| crystal | case | theory | remark | Fermi level above the 4H-SiC VBM at which charge states 0 and -1 have equal formation energy [eV] |
|---|---|---|---|---|
| Si vacancy with added H near the interface of SiO2 on the polar faces of 4H-SiC | 3.2 Å into the 4H-SiC from interface 1, the Si face, (0001), of 4H-SiC against SiO2 | TASK | one site in one model; a metastable level in HSE06; a broken-symmetry spin state; the same calculation in HSE06 missed its lab check | 1.03 |